Simulation summary

Formula	Symmetry	Theory	Result
orthorhombic vanadium(III) oxychloride (VOCl)	Pmmn	r2SCAN+rVV10	E_AFM − EFM at the same geometry -23.9 meV per magnetic atom; change in ferromagnetic stabilization energy per 1% increase in volume 0.65 meV per magnetic atom; volume change on going from antiparallel to parallel spin order 0.66 %; ratio of local moment magnitudes in the ferromagnetic state to those in the antiferromagnetic state 1.02; magnitude of the shift in the ferromagnetic stabilization energy relative to antiparallel order for a 1% larger cell volume 0.65 meV per magnetic atom; magnitude of the critical volume strain for the energy crossover of the two magnetic orderings 29.4 %
monoclinic CaCrRhO4	P2_1/m	r2SCAN+U	E_AFM − EFM at the same geometry -27.7 meV per magnetic atom; change in ferromagnetic stabilization energy per 1% increase in volume 2.11 meV per magnetic atom; volume change on going from antiparallel to parallel spin order 0.28 %; ratio of local moment magnitudes in the ferromagnetic state to those in the antiferromagnetic state 1.01; proportion of the energy gain from antiparallel spin ordering removed by expanding the cell volume by 1% 7.6 %; stabilisation energy of antiparallel over parallel spin order on the same fixed structure 28 meV per magnetic atom
tetragonal iron(II) sulfide	-	r2SCAN+rVV10	E_AFM − EFM at the same geometry -439.0 meV per magnetic atom; change in ferromagnetic stabilization energy per 1% increase in volume 3.19 meV per magnetic atom; ratio of local moment magnitudes in the ferromagnetic state to those in the antiferromagnetic state 1.13; proportion of the energy gain from antiparallel spin ordering removed by expanding the cell volume by 1% 0.7 %; stabilisation energy of antiparallel over parallel spin order on the same fixed structure 439 meV per magnetic atom
molysite (ferric chloride)	-	r2SCAN+rVV10	E_AFM − EFM at the same geometry -8.3 meV per magnetic atom; change in ferromagnetic stabilization energy per 1% increase in volume 0.40 meV per magnetic atom; volume change on going from antiparallel to parallel spin order 0.38 %; ratio of local moment magnitudes in the ferromagnetic state to those in the antiferromagnetic state 1.00; proportion of the energy gain from antiparallel spin ordering removed by expanding the cell volume by 1% 4.9 %; stabilisation energy of antiparallel over parallel spin order on the same fixed structure 8 meV per magnetic atom
monoclinic TlCrCl3	C2/c	r²SCAN	E_AFM − EFM at the same geometry -47.6 meV per magnetic atom; change in ferromagnetic stabilization energy per 1% increase in volume 2.03 meV per magnetic atom; volume change on going from antiparallel to parallel spin order 1.33 %; ratio of local moment magnitudes in the ferromagnetic state to those in the antiferromagnetic state 1.01; proportion of the energy gain from antiparallel spin ordering removed by expanding the cell volume by 1% 4.3 %; stabilisation energy of antiparallel over parallel spin order on the same fixed structure 48 meV per magnetic atom
hexagonal cesium cobalt trichloride (CsCoCl3)	P6_3/mmc	r2SCAN+U	E_AFM − EFM at the same geometry -5.2 meV per magnetic atom; change in ferromagnetic stabilization energy per 1% increase in volume 0.46 meV per magnetic atom; ratio of local moment magnitudes in the ferromagnetic state to those in the antiferromagnetic state 1.00; volume change on going from antiparallel to parallel spin order 0.30 %; magnitude of the shift in the ferromagnetic stabilization energy relative to antiparallel order for a 1% larger cell volume 0.46 meV per magnetic atom; magnitude of the critical volume strain for the energy crossover of the two magnetic orderings 11.0 %
rhombohedral iron(III) fluoride	R-3c	r2SCAN+rVV10	E_AFM − EFM at the same geometry -187.7 meV per magnetic atom; change in ferromagnetic stabilization energy per 1% increase in volume -1.31 meV per magnetic atom; volume change on going from antiparallel to parallel spin order -1.38 %; ratio of local moment magnitudes in the ferromagnetic state to those in the antiferromagnetic state 1.02; proportion of the energy gain from antiparallel spin ordering removed by expanding the cell volume by 1% -0.7 %; stabilisation energy of antiparallel over parallel spin order on the same fixed structure 188 meV per magnetic atom
tetragonal Fe2RhSi	P4/nmm	r²SCAN	E_AFM − EFM at the same geometry 57.6 meV per magnetic atom; change in ferromagnetic stabilization energy per 1% increase in volume -0.49 meV per magnetic atom; ratio of local moment magnitudes in the ferromagnetic state to those in the antiferromagnetic state 1.05; volume change on going from antiparallel to parallel spin order -0.15 %
orthorhombic NaVSi2O6	Pbcn	r2SCAN+U	E_AFM − EFM at the same geometry -10.3 meV per magnetic atom; change in ferromagnetic stabilization energy per 1% increase in volume 1.95 meV per magnetic atom; volume change on going from antiparallel to parallel spin order 0.23 %; ratio of local moment magnitudes in the ferromagnetic state to those in the antiferromagnetic state 1.01; magnitude of the shift in the ferromagnetic stabilization energy relative to antiparallel order for a 1% larger cell volume 1.95 meV per magnetic atom; magnitude of the critical volume strain for the energy crossover of the two magnetic orderings 4.1 %
MnO	F-43m	r2SCAN+U	E_AFM − EFM at the same geometry -196.9 meV per magnetic atom; change in ferromagnetic stabilization energy per 1% increase in volume 9.25 meV per magnetic atom; ratio of local moment magnitudes in the ferromagnetic state to those in the antiferromagnetic state 1.02
orthorhombic lithium nickel oxide (LiNiO2)	Pmmn	r2SCAN+U	E_AFM − EFM at the same geometry -86.4 meV per magnetic atom; change in ferromagnetic stabilization energy per 1% increase in volume 2.67 meV per magnetic atom; volume change on going from antiparallel to parallel spin order 0.94 %; ratio of local moment magnitudes in the ferromagnetic state to those in the antiferromagnetic state 1.07; proportion of the energy gain from antiparallel spin ordering removed by expanding the cell volume by 1% 3.1 %; stabilisation energy of antiparallel over parallel spin order on the same fixed structure 86 meV per magnetic atom
monoclinic NaCrCl3	Cc	r2SCAN+rVV10	E_AFM − EFM at the same geometry 10.7 meV per magnetic atom; change in ferromagnetic stabilization energy per 1% increase in volume -0.64 meV per magnetic atom; volume change on going from antiparallel to parallel spin order -0.26 %; ratio of local moment magnitudes in the ferromagnetic state to those in the antiferromagnetic state 1.00